Computed values

At the DFT-PBEsol level, Co2TiAl (P4/mmm) shows a calculated band gap of 0.00 eV.

According to DFT-PBEsol, PdCuSc2 (Fm-3m) has an E_f of -0.57 eV atom⁻¹.